r2SCAN with semicore states predicts that an O atom (bonded to 1 In and 2 Ga at 1.85 to 2.22 Å) in amorphous In-Ga-Zn oxide (In:Ga:Zn = 2:3:1) (defect-free, quenched sample 6) (remark: such values missed their lab check; a learned potential made the glass) has a C_Q (e²qQ/h) of ¹⁷O of -4.86 MHz. HSE06 on r2SCAN geometries predicts that an O atom (bonded to 1 In and 2 Ga; 2.65 Å from the defect) at interstitial H (charge +1; as a hydroxyl; nearest metals Ga at 2.2 Å, Ga at 2.4 Å, Zn at 2.5 Å, In at 3.0 Å and In at 3.0 Å) in a-InGaZnO (In:Ga:Zn = 3:2:1) (remark: such values missed their lab check; a learned potential made the glass) has a C_Q (e²qQ/h) of ¹⁷O of 6.53 MHz.